silicon (100)-(2×1) surface with one NH2 group and one hydrogen atom per dimer and the groups lined up on one side of the row, band of the scissor of NH2 bonded to Si (2 modes per cell) at the reacting site after the step N-H* + SiMe3(NMe2) → N-SiMe3* + HNMe2, 1.2 nm² cell
functional: DFT (PBEsol)
remark: not checked against measurements; the product may have lower forms
surface-normal component of the infrared intensity per cell: 10 km/mol

hydroxylated α-cristobalite SiO2(101) (single silanols, 4.9 OH/nm²), band of the Si-O stretch of OH bonded to Si (mixed with the bend of OH bonded to Si; one mode per cell) at the reacting site after the step O-HfCl3* + H2O → O-HfCl2(OH)* + HCl (earlier: HfCl4 binds at O-H and loses Cl as HCl), 1.6 nm² cell
functional: rev-vdW-DF2
remark: not checked against measurements; the product may have lower forms
surface-normal component of the infrared intensity per cell: 54 km/mol